Calculated properties

With HISS, we obtain for V_O near the interfaces of SiO₂ on polar-terminated GaN (depth 4.4 Å in a-SiO₂ from interface 1 with the Ga face (0001) of GaN, site with 2 Si neighbours) (remark: one site in one model; a metastable level in HSE06; a nearby site is lower; a lower state of another sort isn't counted; the same calculation in HSE06 missed its lab check) an energy of the +1/0 transition level relative to the valence-band edge of GaN of 1.81 eV. Calculations on a near-interface H interstitial at Al₂O₃ on GaN(0001) (depth 0.8 Å in GaN from interface 2 (N-polar (0001̄) GaN/Al₂O₃), q = +1: bonded to 1 N, q = -1: bonded to 3 Al) with HISS (remark: one site in one model; one charge is only metastable; the H stays a proton, with its electrons on the stack's own atoms; the same calculation in HSE06 missed its lab check) yield an energy of the +1/0 transition level relative to the valence-band edge of GaN of 5.13 eV.